Calculated properties

SevenNet-0+D3(BJ) (machine-learned potential) run on Ba2CaS3 (space group P-3m1, No. 164) finished: Hill shear modulus = 25.44 GPa, Young's modulus (Voigt–Reuss–Hill average) = 65.53 GPa, elastic modulus C11 = 81.92 GPa, elastic modulus C12 = 33.20 GPa, elastic modulus C13 = 39.31 GPa, elastic modulus C33 = 75.48 GPa